With G0W0@HSE06 (with r²SCAN's spin-orbit coupling added), we obtain for BaBeTe$_{2}$ (space group #122) (start: HSE06) a lowest direct HSE06+G0W0 bandgap with SOC of 2.26 eV and a G0W0+SOC offset of the lowest direct gap above the band gap (HSE06 starting point) of 0.00 eV.
Calculations on PbAs$_{2}$O$_{6}$ (space group #162) (start: HSE06) with G0W0@HSE06 (with r²SCAN's spin-orbit coupling added) yield a lowest direct HSE06+G0W0 bandgap with SOC of 5.32 eV and a G0W0+SOC offset of the lowest direct gap above the band gap (HSE06 starting point) of 0.43 eV.
Calculations on CdAl2O4 (space group Pnma) (start: HSE06) with G0W0@HSE06 (with r²SCAN's spin-orbit coupling added) yield a lowest direct HSE06+G0W0 bandgap with SOC of 5.65 eV and a G0W0+SOC offset of the lowest direct gap above the band gap (HSE06 starting point) of 0.00 eV.
Calculations on Bi$_{8}$Mo$_{7}$Se$_{14}$S$_{12}$ (space group #143) (start: HSE06) with G0W0@HSE06 (with r²SCAN's spin-orbit coupling added) yield a lowest direct HSE06+G0W0 bandgap with SOC of 0.38 eV and a G0W0+SOC offset of the lowest direct gap above the band gap (HSE06 starting point) of 0.00 eV.